First-principles data

1. GeCl4/monoclinic HfO2(-111) adsorption system, bare surface, molecular adsorption, coverage 0.76 nm⁻²: r²SCAN+rVV10 (remark: at best metastable, as a reacted form is lower in r2SCAN+rVV10) shortest adsorbate–surface Cl–Hf distance 2.59 Å, shortest adsorbate–surface Ge–O distance 1.74 Å, largest Δr(Ge–Cl) upon adsorption 0.376 Å